DFT results

With DFT-r2SCAN, we obtain for tetragonal Ca4Mg(100) surface (space group I4/m) (9.6-Å-thick slab) an E_surf of 0.6 J/m^2.
Calculations on trigonal CrTi2MoN4(11-20) surface (space group P3m1) (5.6-Å-thick slab) with DFT-HSE06 (remark: doubtful: it includes the strain energy of another functional's geometry) yield an E_surf of 1.8 J/m^2.
Calculations on tetragonal MgSc2Fe(110) surface (space group P4/mmm) (4.4-Å-thick slab) with DFT-r2SCAN (remark: doubtful: the cells may be in different spin or electronic states, so their differences needn't come from the stated change) yield an E_surf of 1.2 J/m^2.
Calculations on rhombohedral Cu7Al6(10-11) surface (space group R-3m) (4.1-Å-thick slab) with EAM (force field) yield an E_surf of 1.4 J/m^2.
Calculations on tetragonal Co4CuGa5(110) surface (space group P4/mmm) (4.0-Å-thick slab) with PET-OMat-S (machine-learned potential) yield an E_surf of 1.3 J/m^2.
Calculations on tetragonal ordered PbS0.2Se0.4Te0.4(100) surface (space group I4mm) (9.3-Å-thick slab) with DFT (LDA) (remark: doubtful: it includes the strain energy of another functional's geometry) yield an E_surf of 0.3 J/m^2.
Calculations on the (110) surface of TiIrPdCu (space group F-43m) (8.5 Å film) with rev-vdW-DF2 (remark: doubtful: it includes the strain energy of another functional's geometry) yield an E_surf of 2.1 J/m^2.
With DFT-HSE06, we obtain for tetragonal TiPdNiAu(100) surface (space group I-4m2) (7.7-Å-thick slab) (remark: doubtful: it includes the strain energy of another functional's geometry) an E_surf of 2.0 J/m^2.